Compound & System & Method & Remark & Energy of the heaped or upright form less the flat-lying form [eV] \\
\hline
a 4-atom Al cluster on bare TiN(100) & unreacted with the surface & RPBE & the same calculation in r2SCAN+rVV10 missed its lab check & 1.16 \\
adsorbed titanium cluster of 4 atoms on single-layer MoS$_{2}$ & unreacted with the surface & DFT (PBEsol) & the same calculation in r2SCAN+rVV10 missed its lab check; rests on an intact structure that is metastable against reacting with the surface & 0.45 \\